When NaMg4 (P2_1/m) is calculated with r²SCAN, the formation energy from the elements is 0.02 eV/atom.

When YVI5 (P2/c) is calculated with r2SCAN+U+rVV10 (remark: the magnetic order is undecided), the magnetic moment is 0.00 μB/atom.